## Ta4Mo3 (P6/mmm, #191)
DFT-PBEsol results
density of states within about 0.2 eV of the Fermi level: 0.916 states/eV per atom
shear modulus (Hill average): 62.56 GPa
Young's modulus (Hill average): 172.2 GPa
elastic constant C11: 342.9 GPa
elastic constant C12: 214.8 GPa
elastic constant C13: 148.5 GPa

## NbHfPt2Te8 (C2/m, #12)
MS1 results
remark: doubtful: it includes the strain energy of another functional's geometry
energy of formation: -0.51 eV/atom

## NbPt2Se5Te (P3m1, #156)
DFT-PBEsol results
remark: doubtful: it includes the strain energy of another functional's geometry
energy of formation: -0.42 eV/atom

## Li2GeSe3 (Cc, #9)
PET-OMAD-S (machine-learned potential) results
volume: 23.2 Å³/atom

## Ag2MnTeO6 (R3, #146)
LAK results
largest spin moment on one atom: 2.929 μB

## SeO2 (Pmc21, #26), under 1 GPa
HSE06+D3 results
calculated smallest direct gap: 5.591 eV

## CdAl2C (P63/mmc, #194)
DFT-PBEsol results
density of states within about 0.2 eV of the Fermi level: 0.312 states/eV per atom

## Pb6S2SeTe3 (Pmmm, #47), +1.5% equibiaxial strain in (001)
PET-OMat-S (machine-learned potential) results
volume: 32.6 Å³/atom